Simulation summary

PET-OMat-S (machine-learned potential) run on tetragonal elemental antimony (I4_1/amd) finished: lowest zone-center optical phonon frequency (negative if imaginary) = 70.19 cm⁻¹
PET-OMat-S (machine-learned potential) run on tetragonal MoRu intermetallic (P4/mmm) finished: lowest zone-center optical phonon frequency (negative if imaginary) = 132.1 cm⁻¹
DFT (PBEsol) run on L12 Cu3Ag, under biaxial strain of +2% in the (001) plane finished: lowest zone-center optical phonon frequency (negative if imaginary) = 119.3 cm⁻¹
MACE-MPA-0 (machine-learned potential) run on VMo3N4 (P-3m1) finished: lowest zone-center optical phonon frequency (negative if imaginary) = 113.0 cm⁻¹
EAM (force field) run on FeCoPtNi (P4mm) finished: lowest zone-center optical phonon frequency (negative if imaginary) = 139.1 cm⁻¹
PET-OMat-S (machine-learned potential) run on cubic ordered Cs0.5K0.5 (Pm-3m), under biaxial strain of -1% in the (001) plane finished: lowest zone-center optical phonon frequency (negative if imaginary) = 43.71 cm⁻¹
SevenNet-0 (machine-learned potential) run on monoclinic ordered Sc0.5In0.5N (Cm) finished: lowest zone-center optical phonon frequency (negative if imaginary) = 81.14 cm⁻¹
MACE-MPA-0 (machine-learned potential) run on wurtzite gallium(III) arsenide, fixed AlAs cell finished: lowest zone-center optical phonon frequency (negative if imaginary) = 65.43 cm⁻¹
Tersoff (force field) run on gallium(III) nitride, under biaxial strain of -1.5% in the (0001) plane finished: lowest zone-center optical phonon frequency (negative if imaginary) = 155.1 cm⁻¹
r2SCAN meta-GGA run on trigonal ordered Sn0.25Si0.25Ge0.5 (P3m1), uniaxial strain ∥ [11-20]: +1.2% finished: lowest zone-center optical phonon frequency (negative if imaginary) = 44.39 cm⁻¹
PET-MAD-S 1.6+D3(BJ) (machine-learned potential) run on orthorhombic dicalcium stannate (Pbam), uniaxial strain ∥ [001]: -1% finished: lowest zone-center optical phonon frequency (negative if imaginary) = 106.4 cm⁻¹
MACE-MPA-0 (machine-learned potential) run on rhombohedral ordered ScAl0.5Ga0.5O3 (R3) finished: lowest zone-center optical phonon frequency (negative if imaginary) = 166.4 cm⁻¹
MACE-MPA-0 (machine-learned potential) run on tetragonal lead copper cadmium oxide Pb2CuCdO4 (P4/mmm) finished: lowest zone-center optical phonon frequency (negative if imaginary) = -117.5 cm⁻¹
PET-OMAD-S (machine-learned potential) run on GeSi5 (P-3m1) finished: lowest zone-center optical phonon frequency (negative if imaginary) = 52.18 cm⁻¹
PET-OMat-S (machine-learned potential) run on hexagonal Mg2PCl (P-6m2) finished: lowest zone-center optical phonon frequency (negative if imaginary) = 96.57 cm⁻¹
DFT-LDA run on orthorhombic elemental phosphorus (Cmce) finished: lowest zone-center optical phonon frequency (negative if imaginary) = 83.20 cm⁻¹